Simulation summary

When Bi2 Ge1 S4 [No. 166] is calculated with r²SCAN+rVV10 (remark: doubtful), the hole mass (harmonic mean over directions) is 0.425 m_e. We ran DFT (PBEsol) on a zinc substitutional on nickel (site 2 of 2) in Al5 Ni4 Ti1 [No. 123] (sublattice concentration 1/16) and found that its substitution energy is 1.5 eV. We ran rVV10 on a magnesium substitutional on silicon in orthorhombic SiS2 (sublattice concentration 1/12) and found that its net spin moment of the cell is 1.929 μB and its largest spin moment on one atom is 0.181 μB. We ran HSE12s on CdBr2 [R-3m] (remark: doubtful) and found that its hole mass (harmonic mean over directions) is 1.215 m_e.